Computed values

Compound	Case	Theory	Remark	Energy of mixing from TiPtSe2Te2 and ZrPtSe2Te2 as such sheets [meV/atom]
ordered Zr₀.₅Ti₀.₅PtSe₂Te₂	2D form	rSCAN	doubtful: it includes the strain energy of another functional's geometry	3.333